{"formula": "B2Se4Sr", "sg": "P21/c", "xc": "r2SCAN", "elastic modulus c44 [GPa]": 21.5, "elastic modulus c55 [GPa]": 21.3, "elastic modulus c66 [GPa]": 22.3, "elastic modulus c15 [GPa]": -2.9, "elastic modulus c25 [GPa]": -1.6, "elastic modulus c35 [GPa]": -16.0}
{"formula": "CoNPtSr2", "sg": "P4/mmm", "xc": "r2SCAN", "elastic modulus c11 [GPa]": 136, "elastic modulus c12 [GPa]": 37.6, "elastic modulus c13 [GPa]": 31.6, "elastic modulus c33 [GPa]": 245, "elastic modulus c44 [GPa]": 24.3, "elastic modulus c66 [GPa]": 38.8}
{"formula": "LaSnF7", "sg": "P21", "xc": "r2SCAN", "elastic modulus c44 [GPa]": 19.4, "elastic modulus c55 [GPa]": 19.6, "elastic modulus c66 [GPa]": 62.6, "elastic modulus c15 [GPa]": 9.9, "elastic modulus c25 [GPa]": 11.7, "elastic modulus c35 [GPa]": -5.2}
{"formula": "C7H4CdN4O3", "sg": "P21/c", "xc": "r2SCAN+rVV10", "elastic modulus c44 [GPa]": 13.3, "elastic modulus c55 [GPa]": 17.3, "elastic modulus c66 [GPa]": 6.3, "elastic modulus c15 [GPa]": 11.1, "elastic modulus c25 [GPa]": 4.8, "elastic modulus c35 [GPa]": 15.1}
{"formula": "FeMnSn4", "sg": "I422", "xc": "r2SCAN", "elastic modulus c11 [GPa]": 147, "elastic modulus c12 [GPa]": 19.3, "elastic modulus c13 [GPa]": 32.7, "elastic modulus c33 [GPa]": 146, "elastic modulus c44 [GPa]": 40.8, "elastic modulus c66 [GPa]": 60.2}
{"formula": "Li2O7W2", "sg": "P-1", "xc": "r2SCAN", "elastic modulus c11 [GPa]": 140, "elastic modulus c12 [GPa]": 41.1, "elastic modulus c13 [GPa]": 32.6, "elastic modulus c22 [GPa]": 111, "elastic modulus c23 [GPa]": 52.2, "elastic modulus c33 [GPa]": 85.6}
{"formula": "As2PSbY4", "sg": "P2/m", "xc": "r2SCAN+rVV10", "elastic modulus c11 [GPa]": 147, "elastic modulus c12 [GPa]": 39.3, "elastic modulus c13 [GPa]": 53.2, "elastic modulus c22 [GPa]": 147, "elastic modulus c23 [GPa]": 53.3, "elastic modulus c33 [GPa]": 135}
{"formula": "C18H18AuN6NaO2S6", "sg": "P-1", "xc": "r2SCAN+rVV10", "elastic modulus c24 [GPa]": 8.2, "elastic modulus c25 [GPa]": -1.4, "elastic modulus c26 [GPa]": -2.6, "elastic modulus c34 [GPa]": 6.0, "elastic modulus c35 [GPa]": 4.5, "elastic modulus c36 [GPa]": -0.9}
{"formula": "V3Sb(PO4)6", "sg": "P1", "xc": "r2SCAN", "elastic modulus c44 [GPa]": 52.6, "elastic modulus c55 [GPa]": 51.2, "elastic modulus c66 [GPa]": 63.5, "elastic modulus c14 [GPa]": -9.0, "elastic modulus c15 [GPa]": -4.2, "elastic modulus c16 [GPa]": -3.3}
{"formula": "AuInS2", "sg": "P63/mmc", "xc": "r2SCAN", "elastic modulus c11 [GPa]": 80.3, "elastic modulus c12 [GPa]": 37.5, "elastic modulus c13 [GPa]": 55.0, "elastic modulus c33 [GPa]": 251, "elastic modulus c44 [GPa]": 5.5}
{"formula": "Pt2Mo-type VNi2", "sg": "Immm", "xc": "r2SCAN", "elastic modulus c11 [GPa]": 368, "elastic modulus c12 [GPa]": 218, "elastic modulus c13 [GPa]": 98.5, "elastic modulus c22 [GPa]": 310, "elastic modulus c23 [GPa]": 199, "elastic modulus c33 [GPa]": 414}
{"formula": "Al12Ba6Bi2O27", "sg": "R3", "xc": "r2SCAN", "elastic modulus c15 [GPa]": 1.6}
{"formula": "Pd4Sc2Zn3", "sg": "C2/m", "xc": "r2SCAN", "elastic modulus c11 [GPa]": 191, "elastic modulus c12 [GPa]": 119, "elastic modulus c13 [GPa]": 95.2, "elastic modulus c22 [GPa]": 159, "elastic modulus c23 [GPa]": 112, "elastic modulus c33 [GPa]": 186}
{"formula": "Y3Ga3Al", "sg": "C2/m", "xc": "r2SCAN", "elastic modulus c46 [GPa]": 0.1}
{"formula": "MgPtTe2", "sg": "Immm", "xc": "r2SCAN+rVV10", "elastic modulus c11 [GPa]": 139, "elastic modulus c12 [GPa]": 0.9, "elastic modulus c13 [GPa]": 17.2, "elastic modulus c22 [GPa]": 90.5, "elastic modulus c23 [GPa]": 8.8, "elastic modulus c33 [GPa]": 30.3}
{"formula": "BMgNNi", "sg": "P4/nmm", "xc": "r2SCAN", "elastic modulus c11 [GPa]": 243, "elastic modulus c12 [GPa]": 125, "elastic modulus c13 [GPa]": 117, "elastic modulus c33 [GPa]": 327, "elastic modulus c44 [GPa]": 95.2, "elastic modulus c66 [GPa]": 123}
{"formula": "Gd3Pd2", "sg": "P21/c", "xc": "r2SCAN", "elastic modulus c46 [GPa]": 0.4}
{"formula": "Ru2Sc3Y2", "sg": "C2/m", "xc": "r2SCAN", "elastic modulus c46 [GPa]": 3.5}
{"formula": "La6BiSb2As3", "sg": "C2/m", "xc": "r2SCAN+rVV10", "elastic modulus c44 [GPa]": 62.2, "elastic modulus c55 [GPa]": 31.3, "elastic modulus c66 [GPa]": 28.1, "elastic modulus c15 [GPa]": 15.3, "elastic modulus c25 [GPa]": -8.7, "elastic modulus c35 [GPa]": -8.0}
{"formula": "EuCu", "sg": "Pnma", "xc": "r2SCAN", "elastic modulus c11 [GPa]": 56.3, "elastic modulus c12 [GPa]": 29.0, "elastic modulus c13 [GPa]": 25.4, "elastic modulus c22 [GPa]": 66.8, "elastic modulus c23 [GPa]": 30.0, "elastic modulus c33 [GPa]": 50.8}
{"formula": "MnPd4Al", "sg": "Cmmm", "xc": "r2SCAN", "elastic modulus c44 [GPa]": 85.8, "elastic modulus c55 [GPa]": 53.5, "elastic modulus c66 [GPa]": 83.2}
{"formula": "CuGaO3SSr2", "sg": "P4/nmm", "xc": "r2SCAN", "elastic modulus c11 [GPa]": 182, "elastic modulus c12 [GPa]": 95.7, "elastic modulus c13 [GPa]": 61.8, "elastic modulus c33 [GPa]": 148, "elastic modulus c44 [GPa]": 60.1, "elastic modulus c66 [GPa]": 82.8}
{"formula": "C10H2F4", "sg": "P21/c", "xc": "r2SCAN+rVV10", "elastic modulus c46 [GPa]": 1.7}
{"formula": "CaGa2Pd4Y", "sg": "P-6m2", "xc": "r2SCAN", "elastic modulus c11 [GPa]": 156, "elastic modulus c12 [GPa]": 91.0, "elastic modulus c13 [GPa]": 53.9, "elastic modulus c33 [GPa]": 104, "elastic modulus c44 [GPa]": 32.2}